Calculated properties

At the r2SCAN+rVV10 level, Fe_5/β-Si3N4(10-10), NH2 density 4.5 nm⁻², NH density 4.5 nm⁻² (lowest-energy geometry found, no chemical reaction with the support) (remark: this method missed its lab check; may include a change of the surface itself; an atom lies within the surface; rests on an intact structure that is metastable against reacting with the surface) shows an energy to detach one atom as an isolated adatom of 2.46 eV.
According to r2SCAN+rVV10, a 4-atom Ta cluster on Si(111), with one CH3 on each top Si atom (lowest form found, unreacted with the surface) (remark: this method missed its lab check; may include a change of the surface itself; includes a change of depth between the clusters; rests on an intact structure that is metastable against reacting with the surface) has an energy to detach one atom as an isolated adatom of 5.56 eV.
At the PBEsol level, a 4-atom Sn cluster on bare C54-TiSi2(001) (lowest form found, unreacted with the surface) (remark: the same calculation in r2SCAN+rVV10 missed its lab check; rests on an intact structure that is metastable against reacting with the surface; a cluster changed between flat and heaped in this method; the thin slab distorts; the surface is metastable, as it has a lower form) shows an energy to detach one atom as an isolated adatom of -0.01 eV.
According to PBEsol, Nb_4/ML-MoSe2 (ML = monolayer) (lowest-energy geometry found, no chemical reaction with the support) (remark: the same calculation in r2SCAN+rVV10 missed its lab check; the program warned about an electronic state) has an energy to detach one atom as an isolated adatom of 2.88 eV and a binding energy per atom against free atoms (positive if bound) of 4.91 eV.